First-principles data

Task: estimate the optPBE-vdW result for the (0001) facet of rhombohedral Zn2Pt3Ti2 [R-3m] (thickness t = 6.6 Å).
Answer: E_surf 0.9 J/m²

Task: estimate the HSE06 hybrid DFT result for the (110) surface of Sc2Cu2Sn [Cmmm] (15.8 Å film) (remark: doubtful: it includes the strain energy of another functional's geometry).
Answer: E_surf 1.5 J/m²

Task: estimate the HSEsol result for the (010) facet of orthorhombic Rh6Zr5Sc [Cmmm] (thickness t = 20.7 Å) (remark: doubtful: it includes the strain energy of another functional's geometry).
Answer: E_surf 1.6 J/m²

Task: estimate the DFT (PBEsol) result for the (100) facet of orthorhombic Cu3Ge (thickness t = 10.4 Å).
Answer: E_surf 1.2 J/m²

Task: estimate the HSE03 result for the (100) surface of LaNb2Al4 [I4/mmm] (14.0 Å film) (remark: doubtful: it includes the strain energy of another functional's geometry).
Answer: E_surf 1.6 J/m²

Task: estimate the MEAM (force field) result for the (110) facet of tetragonal V2Ti [I4/mmm] (thickness t = 8.6 Å).
Answer: E_surf 2.8 J/m²

Q: What does HSE06 hybrid DFT give for the (100) facet of monoclinic AgAuPd [C2] (thickness t = 9.2 Å) (remark: doubtful: it includes the strain energy of another functional's geometry)?
A: The E_surf is 1.0 J/m².

Task: estimate the vdW-DF2 result for the (001) surface of MnO2 [Fd-3m] (8.0 Å film) (remark: not the ground state; doubtful: it includes the strain energy of another functional's geometry).
Answer: E_surf 1.0 J/m²

Task: estimate the DFT (PBEsol) result for the (100) facet of tetragonal Ir2LaB2C [I4/mmm] (thickness t = 5.8 Å).
Answer: E_surf 2.3 J/m²

Task: estimate the HSE06 hybrid DFT result for the (010) facet of monoclinic Al2Si2O7 [P2_1/c] (thickness t = 4.7 Å).
Answer: E_surf 0.9 J/m²

Q: What does DFT (PBEsol) give for the (001) facet of orthorhombic Sn4OF6 [P2_12_12_1] (thickness t = 8.0 Å)?
A: The E_surf is 0.2 J/m².

Task: estimate the DFT (PBEsol) result for the (11-20) facet of rhombohedral LuFrS2 [R-3m] (thickness t = 9.9 Å).
Answer: E_surf 0.6 J/m²

Q: What does DFT (PBEsol) give for the (10-10) facet of hexagonal GaIrV [P-62m] (thickness t = 12.4 Å)?
A: The E_surf is 2.6 J/m².

Task: estimate the MACE-MPA-0 (machine-learned potential) result for the (100) facet of tetragonal Ga2NiRhLa [P4/nmm] (thickness t = 8.5 Å).
Answer: E_surf 1.1 J/m²

Q: What does PET-OMat-S (machine-learned potential) give for the (10-10) facet of hexagonal PtLa2As2 [P6_3/mmc] (thickness t = 11.3 Å)?
A: The E_surf is 1.1 J/m².

Q: What does SevenNet-l3i5 (machine-learned potential) give for the (101) facet of tetragonal SnSc3O [P4/mbm] (thickness t = 12.7 Å) (remark: doubtful)?
A: The E_surf is 1.2 J/m².

Q: What does HSE06 hybrid DFT give for the (010) facet of orthorhombic HfGe [Cmcm] (thickness t = 10.0 Å) (remark: doubtful: it includes the strain energy of another functional's geometry)?
A: The E_surf is 1.5 J/m².

Q: What does r2SCAN meta-GGA give for the (010) surface of Sn3GeSe4 [P2/c] (16.6 Å film) (remark: doubtful: it includes the strain energy of another functional's geometry)?
A: The E_surf is 0.2 J/m².

Task: estimate the HSE06 hybrid DFT result for the (001) facet of monoclinic Pd8BaP2 [C2/m] (thickness t = 15.0 Å) (remark: doubtful: it includes the strain energy of another functional's geometry).
Answer: E_surf 1.0 J/m²

Task: estimate the DFT (PBEsol) result for the (100) facet of monoclinic VCoS3 [P2_1/m] (thickness t = 11.6 Å).
Answer: E_surf 0.9 J/m²

Q: What does r2SCAN meta-GGA give for the (010) facet of monoclinic AlGaSSe2 [Cc] (thickness t = 5.7 Å)?
A: The E_surf is 0.4 J/m².

Task: estimate the MS-B86bl result for the (110) surface of In8Sn [I4/mmm] (20.4 Å film) (remark: doubtful: it includes the strain energy of another functional's geometry).
Answer: E_surf 0.4 J/m²

Q: What does DFT (PBEsol) give for the (11-20) facet of hexagonal MoScC2 [P6_3/mmc] (thickness t = 6.2 Å)?
A: The E_surf is 2.8 J/m².

Task: estimate the DFT (PBEsol) result for the (110) facet of tetragonal Co2TaTi [P4/mmm] (thickness t = 6.0 Å).
Answer: E_surf 2.4 J/m²

Q: What does WC give for the (010) facet of orthorhombic SnSeTe [Pnma] (thickness t = 6.0 Å) (remark: doubtful: it includes the strain energy of another functional's geometry)?
A: The E_surf is 0.4 J/m².

Task: estimate the DFT-LDA result for the (100) surface of Ru2CuAl3 [P4/nmm] (10.6 Å film) (remark: doubtful: it includes the strain energy of another functional's geometry).
Answer: E_surf 2.3 J/m²

Task: estimate the MACE-MPA-0 (machine-learned potential) result for the (10-10) surface of Zr3Mn3Ge2Si [P-62m] (17.0 Å film).
Answer: E_surf 1.9 J/m²

Task: estimate the mBEEF result for the (001) surface of Ta2W [I4/mmm] (14.6 Å film) (remark: doubtful: it includes the strain energy of another functional's geometry).
Answer: E_surf 2.8 J/m²

Task: estimate the r2SCAN meta-GGA result for the (11-20) facet of trigonal Ca4Sr2Ba [P3m1] (thickness t = 10.0 Å).
Answer: E_surf 0.4 J/m²

Task: estimate the HSE06 hybrid DFT result for the (110) facet of tetragonal PtCo2 [I4/mmm] (thickness t = 3.7 Å) (remark: doubtful: it includes the strain energy of another functional's geometry).
Answer: E_surf 1.6 J/m²

Q: What does DFT-LDA give for the (100) facet of orthorhombic Cd6SSe5 [Cmmm] (thickness t = 8.4 Å) (remark: doubtful: it includes the strain energy of another functional's geometry)?
A: The E_surf is 0.5 J/m².

Task: estimate the r2SCAN meta-GGA result for the (101) surface of FeCoPd4 [P4/mmm] (10.5 Å film).
Answer: E_surf 1.8 J/m²